At the HISS level, a (0 1 0)-oriented surface of Sr$_2$LuNbO$_6$ (space group P2$_1$/c, No. 14) (film thickness 8.7 Å) shows a calculated E$_g$ of 5.2 eV. According to r2SCAN+rVV10, a Sn atom occupying a vanadium lattice site in vanadium(II) selenide (space group Cmcm, No. 63) (sublattice concentration 1/16) has a total magnetization of the cell of 3 μB and a largest on-site spin moment of 2.571 μB. According to r2SCAN+D4, a Se atom occupying an O lattice site in 3R-silver aluminium oxide (sublattice concentration 1/26) has a substitution energy E$_{sub}$ of 5.4 eV. According to SevenNet-0 (machine-learned potential), Zr$_2$TiNb$_2$N$_5$ (space group I4mm, No. 107) has a Hill shear modulus of 95.99 GPa, a Young's modulus (Voigt–Reuss–Hill average) of 260.0 GPa, an elastic tensor component C$_{11}$ of 404.5 GPa, an elastic tensor component C$_{12}$ of 262.0 GPa, an elastic tensor component C$_{13}$ of 219.8 GPa and an elastic tensor component C$_{33}$ of 463.5 GPa. At the vdW-DF-cx level, a neutral Ti-on-Si antisite in Ti4SiN2 (space group Cmcm) (42-atom cell) shows a DOS near E$_F$ (about ±0.4 eV) of 0.563 states/eV per atom. At the PBEsol level, an As atom occupying a S lattice site in cubic cadmium monosulfide (space group F$\bar{4}$3m, No. 216) (sublattice concentration 1/16) shows a cell parameter a of 5.847 Å, an average bond length at the dopant site (4 nearest neighbors) of 2.565 Å and a relative variation of the volume per atom of 0.736 %. According to HSE06+D3(BJ), TaTi2Sn2Se10 (space group C2/m) (remark: doubtful: it includes the strain energy of another functional's geometry) has a ΔE$_f$ of -0.8 eV atom⁻¹. At the rev-vdW-DF2 level, a 2D sheet of TaSn$_2$SSe$_5$ (space group Cm, No. 8) (1-layer) shows a vacuum work function of 5.5 eV. According to rVV10, a Ti atom occupying an As lattice site (6-fold site) in diarsenic triselenide (space group C2/m, No. 12) (Ti doping level: 12.5%) (remark: doubtful) has a total magnetization of the cell of 0.138 μB and a largest on-site spin moment of 0.123 μB. According to r2SCAN, Ta substituting for Ca in CaIrB (space group C2/m) (1 in 12) has a cell parameter a of 6.581 Å, a b of 8.824 Å, a unit cell dimension c of 7.177 Å and a relative variation of the volume per atom of -3.573 %. According to HISS, GdCu$_2$O$_4$ (space group I4$_1$/a, No. 88) has a largest on-site spin moment of 6.957 μB. According to HISS, a (1 1 0)-oriented surface of manganese mononitride (space group I4/m, No. 87) (film thickness 15.8 Å) (remark: doubtful: it includes the strain energy of another functional's geometry) has a surface energy γ of 0.9 J m-2. At the N12 level, Hf5Cu3 (space group P4/mmm) shows a DOS near E$_F$ (about ±0.4 eV) of 0.777 states/eV per atom. According to PET-OMat-S+D3(BJ) (machine-learned potential), a neutral missing Pb atom in La$_2$PbI$_2$ (space group R$\bar{3}$m, No. 166) (35-atom simulation cell, with respect to the elemental phases) has an energy of formation of 2.3 eV. According to PBEsol, TiCu7Au2 (space group C2/m) has a DOS near E$_F$ (about ±0.4 eV) of 0.460 states/eV per atom and a ΔE$_{mix}$ vs. C2/m TiAu$_9$ and C2/m TiCu$_9$ of -19.79 meV atom⁻¹. According to HSE06, a (0001) surface slab of Pt$_2$In$_3$ (t ≈ 11 Å, outermost In atoms replaced with Zn) has a DOS near E$_F$ (about ±0.2 eV) of 0.305 states/eV per atom.